DFT results

| crystal | symmetry | case | method | remark | result |
|---|---|---|---|---|---|
| TiW7 | P2/m | - | SevenNet-0 (machine-learned potential) | - | atomic volume 16.2 Å3/atom |
| CuPt-ordered In₀.₅Ga₀.₅Sb | - | (0001) in-plane biaxial strain of -1% | GGA-PBEsol | without LO-TO splitting | highest optical phonon frequency at Γ 209 cm⁻¹ |
| CdCuO2 | P4/mmm | - | GGA-PBEsol | - | frequency of the lowest Γ-point optical mode (negative values denote imaginary frequencies) 96.87 cm⁻¹ |
| SbB2N3 | Cmcm | at 4 GPa | LDA | - | calculated lowest direct band-gap energy E_dir 0.700 eV |
| In6NP3Sb2 | P3m1 | -2.4% uniaxial strain along [1-100] | LDA | doubtful: the k-mesh, or the interpolation on it, may be too coarse | N(E) within ~0.4 eV of EF 0.101 states/eV per atom |
| ordered WS₁.₅Se₀.₅ | P6̄m2, #187 | P6̄m2 ordering, 15% unlike pairs | PBE+D3(BJ) | - | calculated lowest direct band-gap energy E_dir 1.168 eV |
| HfNbO₄ | R3̄m, #166 | - | GGA-PBE | - | atomic volume 10.8 Å3/atom |
| AlBN2 | P3m1 | - | PET-OMAD-S (machine-learned potential) | - | atomic volume 8.2 Å3/atom |